Simulation summary

| Crystal | Symmetry | Case | Method | Remark | Result |
|---|---|---|---|---|---|
| Zn2GaO2N | Cmc21 | N on O's site | r2SCAN with HSE06 band edges | - | emission width at 300 K (hole capture at charge -1) 0.35 eV |
| Al4GeO8 | C2/m | Al on Ge's site | r2SCAN with HSE06 band edges | further charges may be stable | emission width at 300 K (electron capture at charge 0) 0.81 eV |
| monoclinic HfO2 | No. 14 | complex formed by a S-on-O substitution and a Sc-on-Hf substitution (S_O–Sc_Hf) | HSE06 | a level of S_O–Sc_Hf may be missing | binding energy (positive if they attract) (Fermi level at mid-gap) 0.33 eV; binding energy (positive if they attract) (Fermi level at the conduction band's bottom) 0.21 eV; binding energy (positive if they attract) (between neutral defects) 1.59 eV |
| β-Si3N4 | - | complex formed by a P-on-Si substitution and a Ti-on-Si substitution (P_Si–Ti_Si) | r²SCAN | some electrons of P_Si–Ti_Si(-4) may be the host's own; P_Si–Ti_Si(-4) may not be converged; some electrons of P_Si–Ti_Si(-5) may be the host's own; P_Si–Ti_Si(-5) may not be converged | transition level above valence band (-4/-5) 4.80 eV |